Relaxed structures from a DFT study of a neutral Te atom on Si's site in clean Si(001)-2×1, strained by +3.0% in its plane

They can include metastable forms and reference structures, such as a clean host or a free molecule. Learned potentials proposed many of the starting structures, and made any amorphous part.

A slab (H32Si223Te), relaxed in r2SCAN+rVV10 with the first 64 atoms held:
256
Lattice="15.836 0 0 0 15.836 0 0 0 30" pbc="T T F"
H 1.154 1.98 6
H 2.805 1.98 6
H 5.113 1.98 6
H 6.764 1.98 6
H 9.072 1.98 6
H 10.723 1.98 6
H 13.031 1.98 6
H 14.682 1.98 6
H 1.154 5.939 6
H 2.805 5.939 6
H 5.113 5.939 6
H 6.764 5.939 6
H 9.072 5.939 6
H 10.723 5.939 6
H 13.031 5.939 6
H 14.682 5.939 6
H 1.154 9.898 6
H 2.805 9.898 6
H 5.113 9.898 6
H 6.764 9.898 6
H 9.072 9.898 6
H 10.723 9.898 6
H 13.031 9.898 6
H 14.682 9.898 6
H 1.154 13.857 6
H 2.805 13.857 6
H 5.113 13.857 6
H 6.764 13.857 6
H 9.072 13.857 6
H 10.723 13.857 6
H 13.031 13.857 6
H 14.682 13.857 6
Si 0 1.98 6.942
Si 3.959 1.98 6.942
Si 7.918 1.98 6.942
Si 11.877 1.98 6.942
Si 0 5.939 6.942
Si 3.959 5.939 6.942
Si 7.918 5.939 6.942
Si 11.877 5.939 6.942
Si 0 9.898 6.942
Si 3.959 9.898 6.942
Si 7.918 9.898 6.942
Si 11.877 9.898 6.942
Si 0 13.857 6.942
Si 3.959 13.857 6.942
Si 7.918 13.857 6.942
Si 11.877 13.857 6.942
Si 0 0 8.273
Si 3.959 0 8.273
Si 7.918 0 8.273
Si 11.877 0 8.273
Si 0 3.959 8.273
Si 3.959 3.959 8.273
Si 7.918 3.959 8.273
Si 11.877 3.959 8.273
Si 0 7.918 8.273
Si 3.959 7.918 8.273
Si 7.918 7.918 8.273
Si 11.877 7.918 8.273
Si 0 11.877 8.273
Si 3.959 11.877 8.273
Si 7.918 11.877 8.273
Si 11.877 11.877 8.273
Si 1.98 0 9.596
Si 5.939 0 9.605
Si 9.898 0 9.597
Si 13.856 0 9.605
Si 1.979 3.959 9.597
Si 5.939 3.959 9.605
Si 9.897 3.959 9.597
Si 13.856 3.959 9.605
Si 1.98 7.918 9.595
Si 5.939 7.918 9.604
Si 9.898 7.918 9.596
Si 13.856 7.918 9.604
Si 1.979 11.877 9.597
Si 5.939 11.877 9.605
Si 9.897 11.877 9.597
Si 13.856 11.877 9.605
Si 1.98 1.978 10.921
Si 5.939 1.979 10.937
Si 9.897 1.979 10.922
Si 13.856 1.979 10.937
Si 1.98 5.94 10.92
Si 5.938 5.939 10.935
Si 9.897 5.939 10.921
Si 13.856 5.939 10.935
Si 1.98 9.896 10.921
Si 5.938 9.897 10.935
Si 9.897 9.897 10.921
Si 13.856 9.897 10.935
Si 1.98 13.858 10.921
Si 5.939 13.857 10.937
Si 9.897 13.857 10.922
Si 13.856 13.857 10.937
Si 0.009 1.978 12.256
Si 3.951 1.979 12.257
Si 7.927 1.978 12.258
Si 11.867 1.98 12.258
Si 0.009 5.94 12.255
Si 3.951 5.94 12.256
Si 7.926 5.939 12.256
Si 11.868 5.939 12.256
Si 0.009 9.895 12.255
Si 3.951 9.896 12.256
Si 7.926 9.896 12.256
Si 11.868 9.897 12.256
Si 0.009 13.858 12.256
Si 3.951 13.857 12.257
Si 7.927 13.857 12.258
Si 11.867 13.857 12.258
Si 0.009 0 13.587
Si 3.945 0 13.587
Si 7.927 0 13.59
Si 11.861 0 13.588
Si 0.017 3.96 13.579
Si 3.947 3.961 13.582
Si 7.932 3.96 13.584
Si 11.868 3.961 13.585
Si 0.009 7.917 13.587
Si 3.946 7.918 13.587
Si 7.926 7.918 13.587
Si 11.863 7.918 13.585
Si 0.017 11.876 13.579
Si 3.947 11.876 13.582
Si 7.933 11.875 13.584
Si 11.868 11.876 13.585
Si 1.977 0 14.943
Si 5.935 0 14.892
Si 9.894 0 14.946
Si 13.852 0 14.888
Si 1.981 3.961 14.938
Si 5.939 3.96 14.88
Si 9.9 3.96 14.941
Si 13.865 3.958 14.879
Si 1.977 7.918 14.942
Si 5.936 7.918 14.892
Si 9.894 7.918 14.941
Si 13.851 7.918 14.888
Si 1.981 11.875 14.937
Si 5.94 11.876 14.88
Si 9.9 11.876 14.941
Si 13.865 11.878 14.88
Si 5.934 1.987 16.201
Si 13.86 1.984 16.2
Si 5.934 5.933 16.203
Si 13.861 5.934 16.199
Si 5.935 9.902 16.204
Si 13.861 9.902 16.199
Si 5.934 13.849 16.201
Si 13.86 13.852 16.199
Si 1.977 1.984 16.278
Si 9.897 1.984 16.284
Si 1.977 5.938 16.281
Si 9.898 5.94 16.283
Si 1.978 9.897 16.281
Si 9.898 9.895 16.283
Si 1.978 13.852 16.278
Si 9.898 13.852 16.284
Si 3.997 1.986 17.568
Si 7.871 1.991 17.567
Si 11.924 1.99 17.565
Si 15.795 1.981 17.569
Si 3.998 5.934 17.572
Si 7.875 5.925 17.571
Si 11.922 5.923 17.566
Si 15.793 5.939 17.572
Si 3.998 9.901 17.571
Si 7.876 9.911 17.572
Si 11.922 9.912 17.566
Si 15.794 9.897 17.572
Si 3.997 13.849 17.568
Si 7.871 13.846 17.567
Si 11.924 13.846 17.565
Si 15.795 13.855 17.569
Si 12.027 7.918 18.848
Si 4.021 0 18.88
Si 7.859 0 18.874
Si 11.965 0 18.874
Si 15.803 0 18.893
Si 3.985 3.96 18.909
Si 7.838 3.962 18.922
Si 11.923 3.96 18.918
Si 15.758 3.961 18.899
Si 4.022 7.918 18.89
Si 7.809 7.918 18.858
Si 15.802 7.918 18.9
Si 3.987 11.875 18.908
Si 7.839 11.875 18.923
Si 11.924 11.876 18.917
Si 15.759 11.875 18.898
Si 9.913 0.001 20.03
Si 2.005 -0.001 20.099
Si 9.877 3.831 20.099
Si 1.943 3.959 20.112
Si 2.003 7.918 20.104
Si 1.945 11.877 20.11
Si 9.879 12.008 20.099
Si 13.886 0 20.339
Te 9.923 7.915 20.309
Si 5.944 15.834 20.322
Si 5.907 3.955 20.363
Si 13.838 3.954 20.363
Si 5.937 7.917 20.361
Si 13.895 7.917 20.374
Si 5.907 11.88 20.363
Si 13.839 11.882 20.362
Si 9.923 1.881 21.349
Si 1.975 1.974 21.394
Si 1.971 5.943 21.394
Si 1.971 9.894 21.393
Si 1.977 13.86 21.392
Si 9.923 13.958 21.351
Si 5.914 1.961 21.714
Si 13.855 1.969 21.725
Si 5.897 5.938 21.737
Si 13.86 5.929 21.746
Si 5.899 9.896 21.737
Si 13.86 9.906 21.745
Si 5.913 13.873 21.715
Si 13.855 13.867 21.723
Si 9.903 5.232 21.93
Si 9.909 10.609 21.932
Si 8.049 1.975 22.841
Si 8.049 13.862 22.841
Si 3.818 1.873 22.923
Si 11.733 1.859 22.873
Si 0.125 2.066 22.916
Si 0.133 5.845 22.924
Si 3.801 6.039 22.927
Si 3.799 9.794 22.929
Si 0.133 9.989 22.921
Si 0.126 13.772 22.91
Si 3.817 13.961 22.924
Si 11.734 13.978 22.873
Si 7.934 5.971 23.033
Si 11.824 6.061 23.048
Si 7.937 9.864 23.029
Si 11.827 9.777 23.051
Si 1.007 0.001 23.627
Si 9.003 0 23.643
Si 2.953 3.952 23.622
Si 1.004 7.916 23.632
Si 2.951 11.882 23.622
Si 8.936 7.917 23.746
Si 11.091 3.955 23.773
Si 11.097 11.884 23.779
Si 8.79 3.958 23.925
Si 8.794 11.877 23.921
Si 3.232 -0.001 24.296
Si 11.23 0.001 24.32
Si 0.732 3.952 24.261
Si 3.228 7.916 24.302
Si 0.728 11.884 24.254
Si 11.185 7.918 24.386

A slab (H32Si223Te), relaxed in r2SCAN+rVV10 with the first 64 atoms held:
256
Lattice="15.836 0 0 0 15.836 0 0 0 30" pbc="T T F"
H 1.154 1.98 6
H 2.805 1.98 6
H 5.113 1.98 6
H 6.764 1.98 6
H 9.072 1.98 6
H 10.723 1.98 6
H 13.031 1.98 6
H 14.682 1.98 6
H 1.154 5.939 6
H 2.805 5.939 6
H 5.113 5.939 6
H 6.764 5.939 6
H 9.072 5.939 6
H 10.723 5.939 6
H 13.031 5.939 6
H 14.682 5.939 6
H 1.154 9.898 6
H 2.805 9.898 6
H 5.113 9.898 6
H 6.764 9.898 6
H 9.072 9.898 6
H 10.723 9.898 6
H 13.031 9.898 6
H 14.682 9.898 6
H 1.154 13.857 6
H 2.805 13.857 6
H 5.113 13.857 6
H 6.764 13.857 6
H 9.072 13.857 6
H 10.723 13.857 6
H 13.031 13.857 6
H 14.682 13.857 6
Si 0 1.98 6.942
Si 3.959 1.98 6.942
Si 7.918 1.98 6.942
Si 11.877 1.98 6.942
Si 0 5.939 6.942
Si 3.959 5.939 6.942
Si 7.918 5.939 6.942
Si 11.877 5.939 6.942
Si 0 9.898 6.942
Si 3.959 9.898 6.942
Si 7.918 9.898 6.942
Si 11.877 9.898 6.942
Si 0 13.857 6.942
Si 3.959 13.857 6.942
Si 7.918 13.857 6.942
Si 11.877 13.857 6.942
Si 0 0 8.273
Si 3.959 0 8.273
Si 7.918 0 8.273
Si 11.877 0 8.273
Si 0 3.959 8.273
Si 3.959 3.959 8.273
Si 7.918 3.959 8.273
Si 11.877 3.959 8.273
Si 0 7.918 8.273
Si 3.959 7.918 8.273
Si 7.918 7.918 8.273
Si 11.877 7.918 8.273
Si 0 11.877 8.273
Si 3.959 11.877 8.273
Si 7.918 11.877 8.273
Si 11.877 11.877 8.273
Si 1.98 0 9.596
Si 5.939 0 9.605
Si 9.898 0 9.597
Si 13.856 0 9.605
Si 1.979 3.959 9.597
Si 5.938 3.959 9.605
Si 9.897 3.959 9.597
Si 13.856 3.959 9.605
Si 1.98 7.918 9.595
Si 5.939 7.918 9.604
Si 9.898 7.918 9.596
Si 13.856 7.918 9.604
Si 1.979 11.877 9.597
Si 5.938 11.877 9.605
Si 9.897 11.877 9.597
Si 13.856 11.877 9.605
Si 1.98 1.979 10.921
Si 5.938 1.979 10.937
Si 9.898 1.979 10.922
Si 13.857 1.979 10.937
Si 1.979 5.94 10.92
Si 5.938 5.939 10.935
Si 9.897 5.939 10.921
Si 13.857 5.939 10.935
Si 1.979 9.896 10.92
Si 5.938 9.897 10.935
Si 9.898 9.897 10.921
Si 13.857 9.897 10.935
Si 1.98 13.858 10.921
Si 5.938 13.857 10.937
Si 9.898 13.857 10.922
Si 13.857 13.857 10.937
Si 0.01 1.978 12.257
Si 3.95 1.979 12.257
Si 7.927 1.978 12.258
Si 11.868 1.98 12.258
Si 0.009 5.94 12.256
Si 3.95 5.94 12.256
Si 7.926 5.939 12.256
Si 11.869 5.939 12.256
Si 0.009 9.895 12.256
Si 3.95 9.896 12.256
Si 7.926 9.896 12.256
Si 11.869 9.897 12.256
Si 0.009 13.858 12.257
Si 3.95 13.858 12.257
Si 7.927 13.857 12.258
Si 11.868 13.857 12.258
Si 0.011 0 13.588
Si 3.944 0 13.588
Si 7.927 0 13.589
Si 11.864 0 13.588
Si 0.017 3.96 13.581
Si 3.945 3.961 13.582
Si 7.931 3.96 13.583
Si 11.87 3.961 13.585
Si 0.01 7.918 13.587
Si 3.944 7.918 13.587
Si 7.925 7.918 13.586
Si 11.865 7.918 13.584
Si 0.017 11.875 13.581
Si 3.945 11.876 13.582
Si 7.931 11.875 13.583
Si 11.869 11.876 13.585
Si 1.977 0 14.946
Si 5.935 0 14.892
Si 9.895 0 14.943
Si 13.854 0 14.889
Si 1.981 3.961 14.94
Si 5.937 3.959 14.879
Si 9.9 3.96 14.938
Si 13.865 3.958 14.881
Si 1.976 7.918 14.945
Si 5.934 7.918 14.89
Si 9.895 7.918 14.937
Si 13.853 7.918 14.889
Si 1.981 11.875 14.94
Si 5.937 11.877 14.879
Si 9.9 11.876 14.938
Si 13.865 11.877 14.881
Si 5.931 1.987 16.202
Si 13.865 1.983 16.201
Si 5.928 5.933 16.201
Si 13.866 5.935 16.201
Si 5.928 9.903 16.201
Si 13.865 9.901 16.202
Si 5.931 13.849 16.201
Si 13.865 13.852 16.201
Si 1.978 1.984 16.282
Si 9.898 1.984 16.28
Si 1.978 5.938 16.285
Si 9.898 5.941 16.279
Si 1.977 9.897 16.284
Si 9.898 9.895 16.279
Si 1.978 13.852 16.282
Si 9.898 13.852 16.28
Si 3.996 1.985 17.573
Si 7.871 1.991 17.562
Si 11.925 1.988 17.561
Si 15.798 1.982 17.576
Si 3.997 5.934 17.577
Si 7.873 5.924 17.562
Si 11.922 5.922 17.563
Si 15.796 5.938 17.58
Si 3.997 9.901 17.577
Si 7.873 9.913 17.562
Si 11.921 9.913 17.563
Si 15.796 9.899 17.579
Si 7.871 13.846 17.562
Si 11.925 13.847 17.561
Si 3.997 13.85 17.573
Si 15.797 13.854 17.575
Si 7.792 7.919 18.843
Si 12.036 7.918 18.843
Si 4.011 0 18.889
Si 7.854 0 18.869
Si 11.969 -0.001 18.87
Si 15.808 0 18.898
Si 3.983 3.96 18.912
Si 7.836 3.963 18.916
Si 11.931 3.958 18.914
Si 15.771 3.96 18.908
Si 4.011 7.918 18.898
Si 15.808 7.918 18.906
Si 3.984 11.875 18.911
Si 7.836 11.874 18.916
Si 11.931 11.877 18.914
Si 15.771 11.876 18.908
Si 9.912 0 20.018
Si 2 0 20.12
Si 9.88 3.834 20.086
Si 1.953 3.958 20.133
Si 1.999 7.918 20.128
Si 1.953 11.878 20.131
Si 9.88 12.003 20.085
Si 5.942 0 20.321
Si 13.887 -0.001 20.335
Te 9.915 7.917 20.281
Si 5.909 3.955 20.358
Si 13.844 3.954 20.364
Si 5.933 7.917 20.36
Si 13.897 7.918 20.373
Si 5.909 11.88 20.358
Si 13.844 11.882 20.364
Si 9.927 1.883 21.339
Si 9.927 13.954 21.34
Si 1.978 1.975 21.41
Si 1.975 5.94 21.41
Si 1.975 9.896 21.409
Si 1.978 13.861 21.408
Si 5.901 1.965 21.711
Si 13.871 1.965 21.723
Si 5.888 5.934 21.734
Si 13.878 5.933 21.745
Si 5.888 9.901 21.734
Si 13.878 9.903 21.745
Si 5.901 13.871 21.711
Si 13.871 13.871 21.724
Si 9.917 5.245 21.913
Si 9.917 10.59 21.911
Si 8.043 1.974 22.83
Si 8.043 13.862 22.83
Si 3.816 1.879 22.934
Si 11.742 1.854 22.865
Si 0.132 2.062 22.926
Si 0.142 5.849 22.935
Si 3.801 6.036 22.941
Si 3.801 9.799 22.942
Si 0.142 9.985 22.935
Si 0.132 13.774 22.924
Si 3.816 13.957 22.934
Si 11.741 13.982 22.865
Si 7.939 5.96 23.02
Si 11.838 6.068 23.046
Si 11.837 9.769 23.045
Si 7.939 9.875 23.018
Si 1.009 0 23.613
Si 9.028 -0.001 23.619
Si 2.951 3.953 23.606
Si 1.007 7.916 23.623
Si 2.955 11.883 23.61
Si 11.106 3.957 23.773
Si 8.95 7.918 23.768
Si 11.105 11.879 23.773
Si 8.815 3.957 23.876
Si 8.814 11.878 23.875
Si 3.237 0 24.312
Si 11.241 0 24.316
Si 0.723 3.951 24.285
Si 3.235 7.917 24.323
Si 0.727 11.884 24.28
Si 11.212 7.918 24.4

A slab (H32Si223Te), relaxed in r2SCAN+rVV10 with the first 64 atoms held:
256
Lattice="15.836 0 0 0 15.836 0 0 0 30" pbc="T T F"
H 1.154 1.98 6
H 2.805 1.98 6
H 5.113 1.98 6
H 6.764 1.98 6
H 9.072 1.98 6
H 10.723 1.98 6
H 13.031 1.98 6
H 14.682 1.98 6
H 1.154 5.939 6
H 2.805 5.939 6
H 5.113 5.939 6
H 6.764 5.939 6
H 9.072 5.939 6
H 10.723 5.939 6
H 13.031 5.939 6
H 14.682 5.939 6
H 1.154 9.898 6
H 2.805 9.898 6
H 5.113 9.898 6
H 6.764 9.898 6
H 9.072 9.898 6
H 10.723 9.898 6
H 13.031 9.898 6
H 14.682 9.898 6
H 1.154 13.857 6
H 2.805 13.857 6
H 5.113 13.857 6
H 6.764 13.857 6
H 9.072 13.857 6
H 10.723 13.857 6
H 13.031 13.857 6
H 14.682 13.857 6
Si 0 1.98 6.942
Si 3.959 1.98 6.942
Si 7.918 1.98 6.942
Si 11.877 1.98 6.942
Si 0 5.939 6.942
Si 3.959 5.939 6.942
Si 7.918 5.939 6.942
Si 11.877 5.939 6.942
Si 0 9.898 6.942
Si 3.959 9.898 6.942
Si 7.918 9.898 6.942
Si 11.877 9.898 6.942
Si 0 13.857 6.942
Si 3.959 13.857 6.942
Si 7.918 13.857 6.942
Si 11.877 13.857 6.942
Si 0 0 8.273
Si 3.959 0 8.273
Si 7.918 0 8.273
Si 11.877 0 8.273
Si 0 3.959 8.273
Si 3.959 3.959 8.273
Si 7.918 3.959 8.273
Si 11.877 3.959 8.273
Si 0 7.918 8.273
Si 3.959 7.918 8.273
Si 7.918 7.918 8.273
Si 11.877 7.918 8.273
Si 0 11.877 8.273
Si 3.959 11.877 8.273
Si 7.918 11.877 8.273
Si 11.877 11.877 8.273
Si 1.979 3.958 9.597
Si 5.938 3.957 9.604
Si 9.898 3.957 9.596
Si 13.857 3.958 9.605
Si 1.979 7.919 9.597
Si 5.938 7.92 9.604
Si 9.897 7.92 9.596
Si 13.857 7.919 9.605
Si 1.979 11.879 9.597
Si 5.939 11.879 9.605
Si 9.897 11.879 9.597
Si 13.857 11.879 9.604
Si 1.979 15.834 9.597
Si 5.939 15.834 9.605
Si 9.897 15.834 9.597
Si 13.857 15.834 9.604
Si 1.975 1.977 10.92
Si 5.937 1.979 10.936
Si 9.899 1.979 10.922
Si 13.861 1.978 10.934
Si 1.975 5.939 10.921
Si 5.935 5.939 10.932
Si 9.901 5.939 10.918
Si 13.861 5.939 10.934
Si 1.975 9.899 10.92
Si 5.937 9.898 10.936
Si 9.899 9.899 10.922
Si 13.861 9.899 10.934
Si 1.979 13.856 10.925
Si 5.938 13.857 10.939
Si 9.898 13.856 10.925
Si 13.858 13.856 10.938
Si 7.926 5.938 12.247
Si 0.008 1.976 12.261
Si 3.946 1.969 12.252
Si 7.926 1.972 12.256
Si 11.873 1.969 12.253
Si 0.008 5.938 12.262
Si 3.948 5.939 12.254
Si 11.872 5.939 12.254
Si 0.008 9.901 12.261
Si 3.946 9.908 12.253
Si 7.926 9.906 12.257
Si 11.873 9.908 12.253
Si 0.008 13.856 12.261
Si 3.95 13.857 12.26
Si 7.926 13.856 12.259
Si 11.87 13.857 12.259
Si 0.009 3.957 13.589
Si 3.922 3.953 13.573
Si 7.926 3.961 13.575
Si 11.886 3.953 13.573
Si 0.014 7.92 13.588
Si 3.929 7.925 13.576
Si 7.933 7.915 13.574
Si 11.891 7.924 13.576
Si 0.009 11.879 13.593
Si 3.941 11.88 13.592
Si 7.926 11.879 13.594
Si 11.868 11.88 13.591
Si 0.014 15.834 13.591
Si 3.946 15.834 13.593
Si 7.932 15.834 13.592
Si 11.874 15.834 13.592
Si 5.923 3.914 14.861
Si 9.905 3.913 14.914
Si 13.858 3.952 14.9
Si 13.867 7.925 14.9
Si 5.935 7.963 14.863
Si 9.91 7.964 14.916
Si 1.975 11.881 14.95
Si 5.932 11.884 14.892
Si 9.897 11.886 14.943
Si 13.855 11.88 14.897
Si 1.98 15.833 14.949
Si 5.941 15.829 14.891
Si 9.903 15.827 14.942
Si 13.863 15.833 14.897
Si 1.97 3.953 14.952
Si 1.976 7.925 14.952
Si 5.723 5.937 16.073
Si 10.108 5.937 16.149
Si 5.92 1.964 16.222
Si 13.863 1.974 16.217
Si 13.879 5.939 16.208
Si 5.922 9.912 16.225
Si 13.863 9.903 16.217
Si 5.933 13.857 16.221
Si 13.859 13.857 16.219
Si 1.973 1.974 16.292
Si 9.914 1.963 16.297
Si 1.954 5.939 16.283
Si 1.974 9.903 16.292
Si 9.914 9.915 16.299
Si 1.977 13.857 16.294
Si 9.902 13.857 16.296
Si 7.878 1.921 17.561
Si 3.986 1.965 17.59
Si 11.929 1.965 17.588
Si 15.796 1.977 17.59
Si 3.941 5.94 17.619
Te 7.868 5.933 17.6
Si 11.976 5.94 17.624
Si 15.795 5.938 17.601
Si 3.987 9.908 17.591
Si 11.93 9.909 17.589
Si 15.797 9.904 17.591
Si 7.88 9.966 17.565
Si 3.994 13.859 17.586
Si 7.877 13.857 17.577
Si 11.921 13.858 17.585
Si 15.796 13.856 17.588
Si 4.017 3.94 18.917
Si 11.962 3.938 18.919
Si 15.806 3.954 18.921
Si 3.98 7.937 18.923
Si 11.926 7.939 18.923
Si 15.77 7.925 18.918
Si 4.023 11.885 18.921
Si 7.885 11.91 18.937
Si 11.951 11.885 18.92
Si 15.805 11.881 18.921
Si 3.983 15.829 18.926
Si 7.845 15.811 18.931
Si 11.913 15.828 18.924
Si 15.766 15.834 18.917
Si 7.9 3.726 19.092
Si 7.868 8.16 19.095
Si 1.999 3.955 20.144
Si 1.95 7.922 20.147
Si 2.002 11.88 20.136
Si 9.928 11.887 20.134
Si 1.949 15.834 20.138
Si 9.875 15.825 20.132
Si 9.971 3.945 20.186
Si 9.924 7.927 20.187
Si 13.836 -0.001 20.365
Si 5.915 3.946 20.41
Si 13.89 3.956 20.373
Si 5.868 7.936 20.414
Si 13.845 7.923 20.373
Si 5.953 11.887 20.368
Si 13.883 11.88 20.365
Si 5.905 15.83 20.368
Si 9.897 1.942 21.447
Si 1.977 1.973 21.424
Si 1.979 5.938 21.419
Si 9.888 5.934 21.448
Si 1.979 9.906 21.425
Si 9.896 9.932 21.445
Si 1.976 13.856 21.423
Si 9.896 13.856 21.426
Si 13.859 1.975 21.743
Si 13.861 5.94 21.74
Si 13.862 9.905 21.743
Si 13.858 13.858 21.741
Si 5.924 1.954 21.77
Si 5.936 5.94 21.765
Si 5.925 9.926 21.769
Si 5.93 13.859 21.752
Si 0.128 1.888 22.935
Si 8.04 1.884 22.945
Si 3.814 2.066 22.946
Si 11.758 2.065 22.943
Si 3.818 5.851 22.936
Si 11.757 5.854 22.935
Si 0.131 6.03 22.932
Si 8.041 6.025 22.948
Si 0.13 9.81 22.935
Si 8.04 9.818 22.942
Si 3.816 10.002 22.949
Si 11.759 9.997 22.94
Si 3.821 13.766 22.938
Si 11.752 13.771 22.928
Si 0.126 13.949 22.932
Si 8.042 13.949 22.932
Si 10.877 0 23.618
Si 0.997 3.959 23.615
Si 8.918 3.954 23.614
Si 2.951 7.925 23.615
Si 10.879 7.925 23.603
Si 0.996 11.881 23.62
Si 8.917 11.885 23.621
Si 2.944 15.832 23.622
Si 0.715 -0.001 24.295
Si 3.225 3.962 24.294
Si 11.146 3.962 24.28
Si 0.724 7.919 24.292
Si 8.653 7.924 24.277
Si 3.223 11.888 24.307
Si 11.149 11.886 24.282
Si 8.648 15.831 24.29
